DFT results

When BaSnSi2O6 in No. 63 is calculated with r²SCAN, the mean Bader atomic volume of barium is 24.1 Å3, the mean Bader atomic volume of tin is 25.5 Å3, the mean Bader atomic volume of silicon is 2.8 Å3 and the mean Bader atomic volume of oxygen is 16.0 Å3.
We ran r²SCAN on Y2Ir4Ge3Si in No. 115 and found that its mean Bader atomic volume of yttrium is 14.9 Å3, its mean Bader atomic volume of iridium is 22.7 Å3, its mean Bader atomic volume of germanium is 14.2 Å3 and its mean Bader atomic volume of silicon is 11.5 Å3.
We ran r²SCAN on Na2SrSn4 in No. 15 and found that its mean Bader atomic volume of sodium is 11.1 Å3, its mean Bader atomic volume of strontium is 21.8 Å3 and its mean Bader atomic volume of tin is 42.0 Å3.
When Sr2In3 in No. 43 is calculated with r²SCAN, the mean Bader atomic volume of strontium is 22.4 Å3 and the mean Bader atomic volume of indium is 38.4 Å3.
When Ti2Pd2In in No. 136 is calculated with r²SCAN, the mean Bader atomic volume of titanium is 10.7 Å3, the mean Bader atomic volume of palladium is 21.0 Å3 and the mean Bader atomic volume of indium is 21.3 Å3.
We ran r²SCAN on Zr2Sn in No. 129 and found that its mean Bader atomic volume of zirconium is 18.7 Å3 and its mean Bader atomic volume of tin is 31.8 Å3.
When Cs8Fe2O7 in No. 14 is calculated with r2SCAN+U, the mean Bader atomic volume of cesium is 34.4 Å3, the mean Bader atomic volume of iron is 9.9 Å3 and the mean Bader atomic volume of oxygen is 17.9 Å3.
We ran r²SCAN on Tb2OSeF2 in No. 176 and found that its mean Bader atomic volume of terbium is 14.1 Å3, its mean Bader atomic volume of oxygen is 12.0 Å3, its mean Bader atomic volume of selenium is 29.6 Å3 and its mean Bader atomic volume of fluorine is 12.5 Å3.
We ran r2SCAN+U on Ni2V4O9 in No. 9 and found that its mean Bader atomic volume of nickel is 8.7 Å3, its mean Bader atomic volume of vanadium is 7.3 Å3 and its mean Bader atomic volume of oxygen is 11.3 Å3.
When Au3SiBi in Imma is calculated with r²SCAN, the mean Bader atomic volume of gold is 22.5 Å3, the mean Bader atomic volume of silicon is 12.4 Å3 and the mean Bader atomic volume of bismuth is 25.4 Å3.
We ran r²SCAN on Ca2IrPd3As4 in No. 115 and found that its mean Bader atomic volume of calcium is 13.8 Å3, its mean Bader atomic volume of iridium is 22.5 Å3, its mean Bader atomic volume of palladium is 19.7 Å3 and its mean Bader atomic volume of arsenic is 19.7 Å3.
When KHS4 in No. 2 is calculated with r2SCAN+rVV10, the mean Bader atomic volume of potassium is 21.2 Å3, the mean Bader atomic volume of hydrogen is 5.8 Å3 and the mean Bader atomic volume of sulfur is 30.0 Å3.
When V2Zn in No. 69 is calculated with r²SCAN, the mean Bader atomic volume of vanadium is 12.5 Å3 and the mean Bader atomic volume of zinc is 15.1 Å3.
We ran r²SCAN on ThCo2GeC in No. 63 and found that its mean Bader atomic volume of thorium is 19.5 Å3, its mean Bader atomic volume of cobalt is 12.5 Å3, its mean Bader atomic volume of germanium is 16.8 Å3 and its mean Bader atomic volume of carbon is 11.9 Å3.
We ran r²SCAN on Y2Pt3Ge in R-3m and found that its mean Bader atomic volume of yttrium is 14.6 Å3, its mean Bader atomic volume of platinum is 21.8 Å3 and its mean Bader atomic volume of germanium is 16.1 Å3.
When Mg2Al3Sn in R-3m is calculated with r²SCAN, the mean Bader atomic volume of magnesium is 8.1 Å3, the mean Bader atomic volume of aluminum is 22.2 Å3 and the mean Bader atomic volume of tin is 40.1 Å3.
We ran r2SCAN+rVV10 on Ga2GeAt6 in No. 146 and found that its mean Bader atomic volume of gallium is 18.7 Å3, its mean Bader atomic volume of germanium is 22.2 Å3 and its mean Bader atomic volume of astatine is 50.6 Å3.
We ran r²SCAN on TaCr3Ga2C2 in No. 156 and found that its mean Bader atomic volume of tantalum is 13.8 Å3, its mean Bader atomic volume of chromium is 9.8 Å3, its mean Bader atomic volume of gallium is 18.2 Å3 and its mean Bader atomic volume of carbon is 10.4 Å3.
When Zr4GeP in No. 124 is calculated with r²SCAN, the mean Bader atomic volume of zirconium is 18.3 Å3, the mean Bader atomic volume of germanium is 21.9 Å3 and the mean Bader atomic volume of phosphorus is 20.3 Å3.
When Ti2NbGa in No. 123 is calculated with r²SCAN, the mean Bader atomic volume of titanium is 12.1 Å3, the mean Bader atomic volume of niobium is 20.6 Å3 and the mean Bader atomic volume of gallium is 20.8 Å3.
When Cs3Ce2PaSe6 in No. 12 is calculated with r2SCAN+rVV10, the mean Bader atomic volume of cesium is 38.3 Å3, the mean Bader atomic volume of cerium is 22.3 Å3, the mean Bader atomic volume of protactinium is 22.6 Å3 and the mean Bader atomic volume of selenium is 38.3 Å3.
We ran r²SCAN on SrAu2GaAl in P4/nmm and found that its mean Bader atomic volume of strontium is 18.8 Å3, its mean Bader atomic volume of gold is 30.4 Å3, its mean Bader atomic volume of gallium is 16.9 Å3 and its mean Bader atomic volume of aluminum is 10.1 Å3.
We ran r²SCAN on CrMnNi2 in No. 119 and found that its mean Bader atomic volume of chromium is 10.8 Å3, its mean Bader atomic volume of manganese is 11.3 Å3 and its mean Bader atomic volume of nickel is 12.8 Å3.
When TaNb4Se2S2 in No. 12 is calculated with r²SCAN, the mean Bader atomic volume of tantalum is 15.6 Å3, the mean Bader atomic volume of niobium is 14.6 Å3, the mean Bader atomic volume of selenium is 23.9 Å3 and the mean Bader atomic volume of sulfur is 20.2 Å3.